Formula; System; Method; Remark; Result
bare W(110); "reaction Mo(PhEt)2 → C16H19Mo* + H* (by C-H scission; Mo(PhEt)2 = bis(ethylbenzene)molybdenum) at a full inhibitor layer of acetic acid (bound by AcOH → C2H3O2* + ½ H2; 7.4 per nm²), less one molecule per cell,, 1.48 nm² cell, gas at 10 Pa"; transition-state theory on rev-vdW-DF2//r2SCAN+rVV10; "not checked against measurements; an unconfirmed saddle; with estimated vibrations"; "Arrhenius Ea of the reaction from the adsorbed state at 250 °C 1.83 eV; log10 of the forward rate constant from the adsorbed state (s⁻¹) at 250 °C -6.0; base-10 logarithm of the reverse rate coefficient in s⁻¹ at 250 °C 9.2; log10 of the fraction of impinging molecules that react at 250 °C -20.6"
amorphous SiO2 with 4.1 OH per nm²; "reaction O-H* + Hf(NMe2)4 → O-Hf(NMe2)3* + HNMe2 (Hf(NMe2)4 = tetrakis(dimethylamido)hafnium) at a full inhibitor layer of trimethoxy(propyl)silane (bound by Si(nPr)(OMe)3 + H* → SiC5H13O2* + CH4O; 2.8 per nm²), 1.45 nm² cell, gas at 10 Pa"; transition-state theory on optB88-vdW//r2SCAN+rVV10; "not checked against measurements; from a constrained structure, not a true saddle; one patch of a glass that a learned potential made; the slab has a lower form; with estimated vibrations"; "Arrhenius Ea of the reaction from the adsorbed state at 250 °C 2.50 eV; log10 of the forward rate constant from the adsorbed state (s⁻¹) at 250 °C -14.2; log10 of the fraction of impinging molecules that react at 250 °C -25.3"
amorphous HfO₂ with 6.7×10¹⁴ OH/cm²; "reaction O-[C5H13O2Si]* + Hf(OtBu)4 → O-Hf(OtBu)3* + [C5H13O2Si]OtBu* (Hf(OtBu)4 = tetrakis(tert-butoxo)hafnium) at a full inhibitor layer of trimethoxy(propyl)silane (bound by Si(nPr)(OMe)3 + H* → SiC5H13O2* + CH4O; 2.5 per nm²), A = 1.19 nm², P = 10 Pa"; transition-state theory on rev-vdW-DF2//r2SCAN+rVV10; "not checked against measurements; a higher saddle may lie on the way; an unconfirmed saddle; crowded by its periodic images; one patch of a glass that a learned potential made; with estimated vibrations"; "Arrhenius Ea of the reaction from the adsorbed state at 250 °C 3.34 eV; log10 of the forward rate constant from the adsorbed state (s⁻¹) at 250 °C -23.4; log10 of the forward turnover frequency in s⁻¹ at 250 °C, neglecting the reverse reaction -33.5"
amorphous MoO₃ slab with a surface OH density of 4.1 per nm², modeling the native oxide on molybdenum; "reaction O-H* + MoCl5 → O-MoCl4* + HCl at a full inhibitor layer of butanethiol (bound by BuSH + OH* → C4H9S* + H2O; 4.1 per nm²), less one molecule per cell,, A = 1.46 nm², P = 10 Pa"; transition-state theory on optB88-vdW//r2SCAN+rVV10; "not checked against measurements; from a constrained structure, not a true saddle; one patch of a glass that a learned potential made; the products lie above the transition state; with estimated vibrations"; "Arrhenius Ea of the reaction from the adsorbed state at 400 °C 0.47 eV; log10 of the forward rate constant from the adsorbed state (s⁻¹) at 400 °C 10.1; log10 of the fraction of impinging molecules that react at 400 °C -0.3"
non-crystalline Si₃N₄ with 4.3 surface NH₂ and 4.3 surface NH per square nanometer; reaction NH2* + CF3C2H4SH → C3H4F3S* + NH3, A = 1.16 nm², P = 10 Pa; transition-state theory on rev-vdW-DF2//r2SCAN+rVV10; "this method missed its lab check on sticking probabilities; its edge-sharing tetrahedra may be unusually reactive; one patch of a glass that a learned potential made; the slab has a lower form"; "Arrhenius Ea of the reaction from the adsorbed state at 250 °C 0.93 eV; log10 of the forward rate constant from the adsorbed state (s⁻¹) at 250 °C 2.8; base-10 logarithm of the reverse rate coefficient in s⁻¹ at 250 °C 1.4; log10 of the fraction of impinging molecules that react at 250 °C -8.8"
pristine TiN(100); reaction SiH3(nBu) → SiH2(nBu)* + H* (SiH3(nBu) = butylsilane), A = 1.16 nm², P = 10 Pa; transition-state theory on rev-vdW-DF2//r2SCAN+rVV10; this method missed its lab check on sticking probabilities; "Arrhenius Ea of the reaction from the adsorbed state at 250 °C 0.95 eV; log10 of the forward rate constant from the adsorbed state (s⁻¹) at 250 °C 5.3; base-10 logarithm of the reverse rate coefficient in s⁻¹ at 250 °C 9.3; log10 of the fraction of impinging molecules that react at 250 °C -5.9"
amorphous Al₂O₃ with 7.2×10¹⁴ OH/cm²; "reaction O-H* + MoOCl4 → O-MoOCl3* + HCl at a full inhibitor layer of acetic acid (bound by AcOH + OH* → C2H3O2* + H2O; 5.4 per nm²), A = 1.11 nm², P = 10 Pa"; transition-state theory on optB88-vdW//r2SCAN+rVV10; "not checked against measurements; one patch of a glass that a learned potential made; the reference layer relaxed to a lower form; the slab has a lower form; with estimated vibrations"; "Arrhenius Ea of the reaction from the adsorbed state at 400 °C 2.88 eV; log10 of the forward rate constant from the adsorbed state (s⁻¹) at 400 °C -8.4; base-10 logarithm of the reverse rate coefficient in s⁻¹ at 400 °C 2.1; −kB d ln k_des/d(1/T) of the gaseous product at 400 °C 0.26 eV; log10 of the desorption rate constant of the gaseous product in s⁻¹ at 400 °C 12.3; log10 of the fraction of impinging molecules that react at 400 °C -18.8"
clean Ru(0001) surface; "reaction Ta(NtBu)(NMe2)3 → C10H26N4Ta* + H* (by C-H scission; Ta(NtBu)(NMe2)3 = (tert-butylimido)tris(dimethylamido)tantalum), A = 1.01 nm², P = 10 Pa"; transition-state theory on optB88-vdW//r2SCAN+rVV10; "r2SCAN+rVV10 missed its lab check on sticking probabilities; crowded by its periodic images; with estimated vibrations"; "Arrhenius Ea of the reaction from the adsorbed state at 250 °C 0.53 eV; log10 of the forward rate constant from the adsorbed state (s⁻¹) at 250 °C 7.6; base-10 logarithm of the reverse rate coefficient in s⁻¹ at 250 °C 3.1; log10 of the fraction of impinging molecules that react at 250 °C 0.0"
clean Cu(111) surface; "reaction Ru(EtCp)2 → C14H17Ru* + H* (by C-H scission; Ru(EtCp)2 = bis(ethylcyclopentadienyl)ruthenium) at a full inhibitor layer of HCOOH (bound by HCOOH → CHO2* + ½ H2; 6.7 per nm²), A = 1.48 nm², P = 10 Pa"; transition-state theory on rev-vdW-DF2//r2SCAN+rVV10; "not checked against measurements; an unconfirmed saddle; the inhibitors move aside, over an unknown barrier; with estimated vibrations"; "Arrhenius Ea of the reaction from the adsorbed state at 250 °C 2.48 eV; log10 of the forward rate constant from the adsorbed state (s⁻¹) at 250 °C -10.0; base-10 logarithm of the reverse rate coefficient in s⁻¹ at 250 °C 5.1; log10 of the fraction of impinging molecules that react at 250 °C -21.2"
amorphous TiO2 with 4.1 OH per nm²; "reaction O-H* + MoO2Cl2 → O-MoO2Cl* + HCl at a full inhibitor layer of butylphosphonic acid (bound by BuPO3H2 + OH* → PC4H10O3* + H2O; 3.4 per nm²), less one molecule per cell,, 1.46 nm² cell, gas at 10 Pa"; transition-state theory on ωB97M-V//r2SCAN+rVV10; "not checked against measurements; a lower path may exist; an unconfirmed saddle; one patch of a glass that a learned potential made; the reference layer relaxed to a lower form; with estimated vibrations"; "Arrhenius Ea of the reaction from the adsorbed state at 400 °C 1.43 eV; log10 of the forward rate constant from the adsorbed state (s⁻¹) at 400 °C 2.6; log10 of the fraction of impinging molecules that react at 400 °C -10.5"
amorphous Ta2O5 with 4.7 OH per nm²; "reaction O-H* + Hf(NMe2)4 → O-Hf(NMe2)3* + HNMe2 (Hf(NMe2)4 = tetrakis(dimethylamido)hafnium) at a full inhibitor layer of aniline (bound by aniline + OH* → C6H6N* + H2O; 3.9 per nm²), less one molecule per cell,, 1.27 nm² cell, gas at 10 Pa"; transition-state theory on ωB97M-V//r2SCAN+rVV10; "not checked against measurements; from a constrained structure, not a true saddle; one patch of a glass that a learned potential made; the slab has a lower form; the top may be a constrained point on the way into the layer; with estimated vibrations"; "Arrhenius Ea of the reaction from the adsorbed state at 250 °C 0.22 eV; log10 of the forward rate constant from the adsorbed state (s⁻¹) at 250 °C 6.4; base-10 logarithm of the reverse rate coefficient in s⁻¹ at 250 °C 0.5; log10 of the fraction of impinging molecules that react at 250 °C -5.4"
bare Pt(111); "reaction MoCl5 → MoCl4* + Cl* at a full inhibitor layer of trimethoxy(propyl)silane (bound by Si(nPr)(OMe)3 → SiC6H15O3* + ½ H2; 1.8 per nm²), 1.67 nm² cell, gas at 10 Pa"; transition-state theory on optB88-vdW//r2SCAN+rVV10; "not checked against measurements; from a constrained structure, not a true saddle; its electronic state is in doubt; the adsorbed precursor is ionized, so this holds only at about one per cell; the inhibitors move aside, over an unknown barrier; the rate leaves out the wait in a deeper state, so may be far too fast; the top may be a constrained point on the way into the layer; with estimated vibrations"; "Arrhenius Ea of the reaction from the adsorbed state at 400 °C 0.51 eV; log10 of the forward rate constant from the adsorbed state (s⁻¹) at 400 °C 8.4; log10 of the forward turnover frequency in s⁻¹ at 400 °C, neglecting the reverse reaction 4.0"
hydroxylated m-ZrO₂(1̄11) with 4.5 bridging OH/nm²; "reaction Ru(tmm)(CO)3 → Ru(tmm)(CO)2* + CO (Ru(tmm)(CO)3 = tricarbonyl(trimethylenemethane)ruthenium) at a full inhibitor layer of butanal (bound by butanal + H* → C4H9O*; 3.0 per nm²), less one molecule per cell,, A = 1.33 nm², P = 10 Pa"; transition-state theory on ωB97M-V//r2SCAN+rVV10; "not checked against measurements; with estimated vibrations"; "Arrhenius Ea of the reaction from the adsorbed state at 250 °C 1.93 eV; log10 of the forward rate constant from the adsorbed state (s⁻¹) at 250 °C -5.5; base-10 logarithm of the reverse rate coefficient in s⁻¹ at 250 °C 10.1; log10 of the fraction of impinging molecules that react at 250 °C -13.9"
bare Mo(110); "reaction C2H5S* + H2 → C2H6S + H* at a full inhibitor layer of diethyl sulfide (bound by Et2S → C2H5S* + C2H5*; 2.6 per nm²), 1.54 nm² cell, gas at 10 Pa"; transition-state theory on optB88-vdW//r2SCAN+rVV10; "r2SCAN+rVV10 missed its lab check on layers' densities and losses; the reference surface relaxed to a lower form; the saddle may be that of another motion"; "Arrhenius Ea of the reaction from the adsorbed state at 250 °C 0.66 eV; log10 of the forward rate constant from the adsorbed state (s⁻¹) at 250 °C 4.0; log10 of the fraction of impinging molecules that react at 250 °C -16.0"